Calculated properties

compound  case  theory  remark  result
baddeleyite-type HfO2  Li-Mg pair (Li_{i}–Mg_{Hf}), q = -1  r2SCAN meta-GGA  such values missed their lab check, which had only other elements  initial-state Hf 4f core-level binding energy shift relative to the pristine crystal for an atom 3.1 Å from the defect center -0.30 eV; initial-state Hf 4f core-level binding energy shift relative to the pristine crystal for an atom 3.3 Å from the defect center -0.24 eV; initial-state Hf 4f core-level binding energy shift relative to the pristine crystal for an atom 3.5 Å from the defect center -0.13 eV; initial-state Hf 4f core-level binding energy shift relative to the pristine crystal for an atom 3.8 Å from the defect center -0.06 eV; initial-state Hf 4f core-level binding energy shift relative to the pristine crystal for an atom 4.1 Å from the defect center -0.35 eV
zircon-type HfSiO4  Si-P pair (SiHf–PSi), q = -1  r2SCAN meta-GGA  such values missed their lab check, which had only other elements  initial-state Hf 4f core-level binding energy shift relative to the pristine crystal for an atom 2.8 Å from the defect center -0.39 eV; initial-state Hf 4f core-level binding energy shift relative to the pristine crystal for an atom 3.7 Å from the defect center -0.79 eV; initial-state Hf 4f core-level binding energy shift relative to the pristine crystal for an atom 4.2 Å from the defect center -0.06 eV